Computed values

* H2O on clean RuO2(110), adsorbed as the whole molecule, 0.85 per square nanometre: rev-vdW-DF2 (remark: the same calculation in r2SCAN+rVV10 missed its lab check) energy of adsorption, negative when adsorption is favorable -1.31 eV
* AlHF2 adsorbed on Al-terminated Al3Ta(110): optB88-vdW//rev-vdW-DF2 (remark: the same calculation in rev-vdW-DF2 missed its lab check) Ead (negative = bound) -2.10 eV, formation energy referenced to solid Al and gas-phase HF and H2 -4.59 eV
* CH3F adspecies on the Si termination of CoSi2(111): r²SCAN+rVV10//rev-vdW-DF2 (remark: the same calculation in rev-vdW-DF2 missed its lab check) Ead (negative = bound) -0.20 eV, formation energy w.r.t. CH4(g) + HF(g) + H2(g) 1.00 eV
* SiH(NMe2)3 adsorbed on hydroxylated hexagonal La2O3(0001), with 10.0 OH per nm², adsorbed as the whole molecule, 0.83 per square nanometre: RPBE-D3//r²SCAN+rVV10 (remark: not checked against measurements; one of several forms of this termination; the surface is metastable, as it has a lower form) energy of adsorption, negative when adsorption is favorable -0.79 eV
* SiF2 on clean NiSi(010) (Pnma setting, b the shortest axis), adsorbed as the whole molecule, 0.89 per square nanometre: r²SCAN+rVV10 (remark: not checked against measurements; the thin slab distorts; the surface is metastable, as it has a lower form; at best metastable, as a reacted form is lower in r2SCAN+rVV10) energy of adsorption, negative when adsorption is favorable -2.78 eV
* W(CO)6 adsorbed on a free-standing hexagonal BN monolayer, adsorbed as the whole molecule, 0.74 per square nanometre: RPBE-D3//r²SCAN+rVV10 (remark: not checked against measurements) energy of adsorption, negative when adsorption is favorable -0.36 eV
* NMe3 adsorbed on bare Cu(111), adsorbed as the whole molecule, 1.14 per square nanometre: r²SCAN+rVV10 (remark: this method missed its lab check) energy of adsorption, negative when adsorption is favorable -1.04 eV
* bis(N,N'-diisopropylacetamidinato)manganese adsorbed on α-cristobalite SiO2(101) with 4.9 single silanols per nm², adsorbed as the whole molecule, 0.61 per square nanometre: rev-vdW-DF2//r²SCAN+rVV10 (remark: the same calculation in r2SCAN+rVV10 missed its lab check; at best metastable, as a reacted form is lower in r2SCAN+rVV10) energy of adsorption, negative when adsorption is favorable -1.02 eV
* CH3NC(CH3)NCH2 on Rh(111): optB88-vdW//rev-vdW-DF2 (remark: the same calculation in rev-vdW-DF2 missed its lab check) Ead (negative = bound) -3.00 eV, formation energy w.r.t. CH4(g) + NH3(g) + H2(g) 3.03 eV
* AlCl2I adspecies on the Al termination of Al3Ti(110): RPBE//rev-vdW-DF2 (remark: the same calculation in rev-vdW-DF2 missed its lab check) Ead (negative = bound) -1.26 eV, formation energy w.r.t. Al(s) + HCl(g) + HI(g) + H2(g) -4.07 eV
* atomic N adsorbed on bare β-Si3N4(0001), coverage 0.67 per nm²: HSE06-D3//r²SCAN+rVV10 (remark: not checked against measurements; the surface is metastable, as it has a lower form) energy of adsorption, negative when adsorption is favorable -3.52 eV, E(adsorbate/surface) − E(surface) − ½E(N2) 1.39 eV
* ZnEt2 adsorbed on hydroxylated α-Al2O3(0001), with 15.3 bridging OH per nm², adsorbed as the whole molecule, 0.73 per square nanometre: r²SCAN+rVV10 (remark: not checked against measurements) energy of adsorption, negative when adsorption is favorable -0.88 eV
* GaCl3 adsorbed on Ir(111), with a quarter layer of O in fcc hollows (2×2), coverage 0.98 per nm², intact: vdW-DF2 (remark: not checked against measurements; counts from the monomer, though the vapour can be largely dimers; at best metastable, as a reacted form is lower in r2SCAN+rVV10) energy of adsorption, negative when adsorption is favorable -1.21 eV
* Hf(NEt2)4 adsorbed on Mo(110), with half a layer of O in threefold hollows (2×1), adsorbed as the whole molecule, 0.55 per square nanometre: rev-vdW-DF2 (remark: not checked against measurements; at best metastable, as a reacted form is lower in r2SCAN+rVV10) energy of adsorption, negative when adsorption is favorable -1.68 eV
* cyclo[CH2CH2CH2CH2CH2] adsorbed on Ru(10-15): RPBE//rev-vdW-DF2 (remark: the same calculation in rev-vdW-DF2 missed its lab check) Ead (negative = bound) 0.24 eV, formation energy relative to CH4(g) and H2(g) 4.34 eV
* AlHCl2 on Ni(111): optB88-vdW//rev-vdW-DF2 (remark: the same calculation in rev-vdW-DF2 missed its lab check; some starts fell apart, so it may be short-lived) Ead (negative = bound) -1.73 eV, formation energy referenced to solid Al and gas-phase HCl and H2 -3.64 eV
* SiCl2(ads) on CoSi(100) with Co/Si termination: optB88-vdW//rev-vdW-DF2 (remark: the same calculation in rev-vdW-DF2 missed its lab check) Ead (negative = bound) -2.29 eV, formation energy w.r.t. HCl(g) + SiH4(g) + H2(g) -2.54 eV
* AlMe2(OiPr) adsorbed on hydroxylated anatase TiO2(001), with 4.7 terminal OH per nm², adsorbed as the whole molecule, 0.78 per square nanometre: HSE06-D3//r²SCAN+rVV10 (remark: not checked against measurements; the real surface's reconstruction is left out; counts from the monomer, though the vapour can be largely dimers) energy of adsorption, negative when adsorption is favorable -2.47 eV
* fluorinated wz-ZnO(10-10) (11.9 F/nm²) with adsorbed CO, adsorbed as the whole molecule, 0.75 per square nanometre: ωB97M-V//r²SCAN+rVV10 (remark: not checked against measurements; the surface is metastable, as it has a lower form; a bond of the surface opens) energy of adsorption, negative when adsorption is favorable -0.07 eV
* adsorbed PH3 on Si(111):CH3 with every surface Si site bearing one CH3, adsorbed as the whole molecule, 0.87 per square nanometre: HSE06-D3//r²SCAN+rVV10 (remark: not checked against measurements) energy of adsorption, negative when adsorption is favorable -0.17 eV
* CF2 adsorbed on amorphous InGaZnO4 with 6.9 OH per nm², coverage 0.86 per nm², intact: r²SCAN+rVV10 (remark: not checked against measurements; one small patch, and a learned potential made the glass; the surface is metastable, as it has a lower form; a bond of the surface opens) energy of adsorption, negative when adsorption is favorable -2.55 eV
* BH2N(C(CH3)(NCH(CH3)2))(CH(CH3)2)(ads) on Co(0001): rev-vdW-DF2 (remark: this method missed its lab check) Ead (negative = bound) -2.28 eV, formation energy referenced to gas-phase BH3, NH3, CH4 and H2 2.92 eV
* c-C(CH2CH3)CH2CH2CH2CH on IrAl(110) with mixed Al/Ir termination: optB88-vdW//rev-vdW-DF2 (remark: the same calculation in rev-vdW-DF2 missed its lab check) Ead (negative = bound) -1.18 eV, formation energy relative to CH4(g) and H2(g) 4.70 eV
* CO on clean Cu2O(111), adsorbed as the whole molecule, 0.81 per square nanometre: r²SCAN+rVV10 (remark: distant slab atoms move, so it may depend on the cell's size; the surface is metastable, as it has a lower form) energy of adsorption, negative when adsorption is favorable -1.59 eV
* C2H6 adspecies on the Si termination of Mo5Si3(110): optB88-vdW//rev-vdW-DF2 (remark: the same calculation in rev-vdW-DF2 missed its lab check) Ead (negative = bound) -0.31 eV, formation energy relative to CH4(g) and H2(g) 0.41 eV
* AlCl3 adsorbed on AlN(0001), with OH on three in four of the top Al atoms and H2O on the rest, coverage 1.00 per nm², intact: r²SCAN+rVV10 (remark: not checked against measurements; the slab has an unscreened polarization field; counts from the monomer, though the vapour can be largely dimers; the surface is metastable, as it has a lower form; a bond of the surface opens) energy of adsorption, negative when adsorption is favorable -2.94 eV
* hydroxylated monoclinic ZrO2(-111) (4.5 bridging OH per nm²) with adsorbed ClF3, adsorbed as the whole molecule, 0.75 per square nanometre: HSE06-D3//r²SCAN+rVV10 (remark: not checked against measurements; at best metastable, as a reacted form is lower in r2SCAN+rVV10) energy of adsorption, negative when adsorption is favorable -1.40 eV
* AlBr3(ads) on Al3Sc(111) with Al/Sc termination: r²SCAN+rVV10//rev-vdW-DF2 (remark: the same calculation in rev-vdW-DF2 missed its lab check) Ead (negative = bound) -2.09 eV, formation energy referenced to solid Al and gas-phase HBr and H2 -5.21 eV
* NH3/θ-CuAl2(001) (Al-terminated): RPBE//rev-vdW-DF2 (remark: the same calculation in rev-vdW-DF2 missed its lab check) Ead (negative = bound) -0.58 eV
* Si(OEt)4 adsorbed on Si0.5Ge0.5(100)-(2×1), with one H on each dimer atom, adsorbed as the whole molecule, 0.82 per square nanometre: r²SCAN+rVV10 (remark: not checked against measurements; one random arrangement of the alloy) energy of adsorption, negative when adsorption is favorable -0.58 eV
* CH4 adsorbate on the NiAl(110) slab with mixed Al–Ni termination and a pre-existing adlayer of 8.5 CH3 units per nm², simulation cell of 0.94 nm² in the surface plane: RPBE//rev-vdW-DF2 (remark: the same calculation in rev-vdW-DF2 missed its lab check on clean surfaces) Ead (negative = bound) 0.05 eV, shift in adsorption energy vs. the clean surface (positive if weaker) 0.00 eV
* EtSH adsorbed on GaN(0001), with NH2 on three in four of the top Ga atoms and NH3 on the rest, adsorbed as the whole molecule, 0.95 per square nanometre: r²SCAN+rVV10 (remark: not checked against measurements; the slab has an unscreened polarization field) energy of adsorption, negative when adsorption is favorable -0.40 eV